At the r2SCAN level, Ag substituting for Pd (next to 2 In and 10 Pd) in In1 Pd5 [R32] (substituted fraction x = 1/20) (remark: doubtful) shows a density of electronic states g(E) within roughly 0.4 eV on either side of the Fermi level of 0.742 states/eV per atom. According to PET-OMat-S (machine-learned potential), the neutral P vacancy (6-fold site) in Cr6 Mg1 P4 [P6̄m2] (33-atom host supercell, chemical potentials taken from the elemental phases) has a formation enthalpy of 3.69 eV. At the PBEsol+DMFT level, Al2 Co1 Cu2 [I4mm] shows a max. long-lived d moment (PM state) of 0.311 μ_B and a maximum short-time (τ = 0) d-shell moment of 1.384 μ_B. According to HSE06, the (110) surface of V2Se3 [P-1] (8.0 Å film) (remark: not the ground state; doubtful: this k-mesh is coarse for a metal) has an electron affinity (EA) of 4.55 eV. At the r2SCAN level, Bi2 Ga1 In1(1 1 0) surface [I4̄2d] (thickness t = 9.2 Å) shows a nearest-neighbor distance averaged over all atoms of 2.788 Å, a separation of the film's two opposite outermost atomic planes of 7.779 Å and a separation of the closest pair of atoms of 2.728 Å. According to PBEsol, a neutral Hf interstitial in Hf2 Sc2 Zr1 [R3̄m] (35-atom supercell) (remark: doubtful: a label or description may not fit the structure that was computed) has a density of electronic states g(E) within roughly 0.4 eV on either side of the Fermi level of 1.351 states/eV per atom. According to PET-OMat-S (machine-learned potential), P2 Y1 Zr1 [R3̄m] has a V/N of 20.3 A^3/atom. At the r2SCAN+rVV10 level, Ga substituting for Cd in Cd1 Cr1 F6 [R3̄] (substituted fraction x = 1/4) shows a total spin moment ms of the cell of 9 μ_B and a largest local magnetic moment (spin contribution) of 2.003 μ_B. According to PBEsol, Mg2 Mn1 S6 Sc2 [C2/m] has a Debye temperature derived from elastic moduli of 455.0 K. According to rev-vdW-DF2, N4 Nb1 Ta1 Ti2(1 0 0) surface [I4/mmm] (thickness t = 10.8 Å) (remark: doubtful: it includes the strain energy of another functional's geometry) has a γ_surf of 1.63 J/m2. According to r2SCAN, In2 Sc1 Zn1(0 0 1) surface [Cmcm] (thickness t = 9.9 Å) has a nearest-neighbor distance averaged over all atoms of 2.943 Å, a separation of the film's two opposite outermost atomic planes of 7.815 Å and a separation of the closest pair of atoms of 2.867 Å. At the r2SCAN level, the (110) surface of CuMoO4 [Cmcm] (4.8 Å film) shows an electron affinity (EA) of 6.72 eV. At the PBEsol+DMFT level, Ge1 Ni6 Se8 Sn1 [Imm2] shows a max. long-lived d moment (PM state) of 0.358 μ_B, a maximum short-time (τ = 0) d-shell moment of 1.075 μ_B and a mass enhancement m*/m of 1.986. According to HSE06, Au4 Lu1(1 0 1) surface [I4/m] (thickness t = 10.5 Å) has a WF of 4.73 eV. At the MACE-MPA-0 (machine-learned potential) level, Nb1 Pd2(1 0 0) surface [I4/mmm] (thickness t = 6.7 Å) shows a γ_surf of 2.12 J/m2. At the HSE12s level, Hf substituting for Zr in a sheet of ZrTiS4 (1 in 6) shows an IP of 6.86 eV.